First-principles data

PET-MAD-S 1.6 (machine-learned potential) run on Al₄N₃P (space group P4̄3m, #215) finished: formation energy from the elements = -1.1 eV per atom
HSE run on FrRuCl6 (space group R-3) (remark: not the ground state) finished: highest spin moment of any atom = 2.042 μB
HSE12s+SOC run on Nb₃Se (space group Pm3̄n, #223) finished: DOS near E_F (about ±0.4 eV) = 0.451 states/eV per atom, Voigt–Reuss–Hill shear modulus = 88.18 GPa, Hill Young's modulus E_H = 227.6 GPa, C11 = 298.0 GPa, C12 = 122.5 GPa, C44 = 88.50 GPa
r²SCAN run on ordered Cs₁.₅Rb₀.₅Te (space group P4̄m2, #115) finished: unit-cell edge length a = 6.273 Å, cell parameter along the c axis = 8.868 Å, mass density = 3.519 g cm⁻³, avg. NN distance r_NN = 3.830 Å
LDA run on Mg₆Si₂N (space group Fm3̄m, #225) finished: DOS near E_F (about ±0.2 eV) = 0.426 states/eV per atom
PET-OMAD-S (machine-learned potential) run on Li2PdGa (space group F-43m) (remark: without LO-TO splitting) finished: highest-frequency Γ mode without LO–TO splitting = 419 cm-1
PET-MAD-S 1.6 (machine-learned potential) run on Au3In (space group Pm-3m) finished: wavenumber of the lowest-lying optical phonon at the Brillouin zone centre (negative if imaginary) = 42.00 cm-1
HSE run on RuNiCu₄ (space group P4/mmm, #123) finished: bulk modulus K = 172 GPa
GGA-PBEsol run on IrRh2Ga3 (space group P4/mmm) finished: ρ_0λ within the basal plane = 16.14 10⁻¹⁶ Ω m², ρλ product along [001] = 19.29 10⁻¹⁶ Ω m², ν (Hill average) = 0.360, longitudinal sound speed in the polycrystalline material = 5.028 km s⁻¹, polycrystalline transverse sound velocity = 2.354 km s⁻¹, Debye temperature (elastic) = 331.1 K
TPSS run on ZrAl2Si (space group I-4m2) finished: computed band gap = 0.0 eV
LAK run on Sc3Al4Ge2 (space group P-62m) finished: formation energy from the elements = -0.5 eV per atom
HSEsol run on α-VIr (space group Cmmm) finished: wavenumber of the lowest-lying optical phonon at the Brillouin zone centre (negative if imaginary) = 133.8 cm-1
GGA-PBEsol run on MgYPdRh (space group F4̄3m, #216) finished: wavenumber of the lowest-lying optical phonon at the Brillouin zone centre (negative if imaginary) = 114.2 cm-1
HSE run on ordered AlSb₀.₅As₀.₅ (space group P4/mmm, #123) finished: volume = 21 Å^3/atom
GGA-PBEsol run on Cs₃K₂AuSb₂ (space group R3̄m, #166), (0001) plane strained biaxially by +1.2% finished: wavenumber of the lowest-lying optical phonon at the Brillouin zone centre (negative if imaginary) = 32.68 cm-1, average ε_∞ = 7.404, direction-averaged n(0) = 2.721
PET-OMat-S (machine-learned potential) run on ordered In₀.₅Al₀.₅P (space group I4̄2d, #122), +3% (001) biaxial strain, out-of-plane dimension fixed finished: total energy per atom referenced to zero strain = 19.61 meV/atom, direction-averaged in-plane stress σ_ip (positive for tension) = 4.197 GPa
PET-OMat-S (machine-learned potential) run on Fe₂InB₂ (space group Cmmm, #65) finished: volume = 11 Å^3/atom
MACE-MPA-0 (machine-learned potential) run on Nb₇Pt (space group P4/mmm, #123) finished: bulk modulus K = 201 GPa
r2SCAN+D3(BJ) run on Pt₃Se₄Te₂ (space group C2/m, #12) finished: unit-cell edge length a = 6.657 Å, lattice parameter b = 11.53 Å, cell parameter along the c axis = 5.211 Å, mass density = 9.602 g cm⁻³, avg. NN distance r_NN = 2.564 Å, angle β between the conventional lattice vectors a and c = 90.92 °
LDA run on RbK₂ScCl₆ (space group R3̄, #148), ε_[112̄0] = +1%, uniaxial finished: computed band gap = 4.0 eV
r²SCAN run on CdInGaSe₂Te₂ (space group C2, #5), at p = 3 GPa finished: unit-cell edge length a = 8.358 Å, lattice parameter b = 11.19 Å, cell parameter along the c axis = 5.993 Å, mass density = 5.801 g cm⁻³, avg. NN distance r_NN = 2.522 Å, shortest Ga nearest-neighbour distance = 2.415 Å
PET-OMat-S (machine-learned potential) run on TlKHgTe (space group F4̄3m, #216) finished: longitudinal sound speed in the polycrystalline material = 1.841 km s⁻¹, polycrystalline transverse sound velocity = 0.804 km s⁻¹, Debye temperature (elastic) = 82.41 K
LDA run on Ca₂Sn₂GeP (space group P4mm, #99) (remark: doubtful: it includes the strain energy of another functional's geometry) finished: formation energy from the elements = -0.6 eV per atom
r²SCAN run on ordered LaSn₀.₂₅Ge₀.₇₅ (space group Cm, #8) (remark: without LO-TO splitting) finished: highest-frequency Γ mode without LO–TO splitting = 167 cm-1